First-principles data

PBEsol+U gives monoclinic Ho₅Re₂O₁₂ (space group C2/m, no. 12) (remark: without LO-TO splitting) a highest Γ-point phonon frequency of 836 cm⁻¹.
r2SCAN predicts that YCrOTe2 (space group C2/m) (remark: without LO-TO splitting) has a highest Γ-point phonon frequency of 468 cm⁻¹.
r2SCAN predicts that rhombohedral Zr₅S₈ (space group R3̄m, no. 166) (remark: has imaginary modes; without LO-TO splitting) has a highest Γ-point phonon frequency of 377 cm⁻¹.
r2SCAN predicts that orthorhombic CsPbPO₄ (space group Pnma, no. 62) (remark: without LO-TO splitting) has a highest Γ-point phonon frequency of 1060 cm⁻¹.
r2SCAN gives rhombohedral Sr₃CaPtO₆ (space group R3̄c, no. 167) (remark: without LO-TO splitting) a highest Γ-point phonon frequency of 595 cm⁻¹.
r2SCAN+U predicts that tetragonal Sr₄Mn₃O₈Cl₂ (space group I4/mmm, no. 139) (remark: without LO-TO splitting) has a highest Γ-point phonon frequency of 625 cm⁻¹.
r2SCAN gives hexagonal Ba₃YPd₂O₉ (space group P6₃/mmc, no. 194) (remark: without LO-TO splitting) a highest Γ-point phonon frequency of 762 cm⁻¹.
r2SCAN predicts that NZP-type CsZP (remark: without LO-TO splitting) has a highest Γ-point phonon frequency of 1217 cm⁻¹.